First-principles data

Q: What does r2SCAN meta-GGA give for an O atom (bonded to 2 Ga and 1 Zn; 2.43 Å from the defect) at interstitial H (charge -1; as H on metal; nearest metals In at 1.9 Å, In at 2.0 Å, Ga at 2.7 Å, Ga at 2.8 Å and Zn at 3.0 Å) in amorphous InGaZnO4 quenched at 3 K/ps (remark: such values missed their lab check; a learned potential made the glass; usually not the lowest form at this charge)?
A: The ¹⁷O quadrupolar coupling constant C_Q is 4.08 MHz and the EFG asymmetry parameter η is 0.45.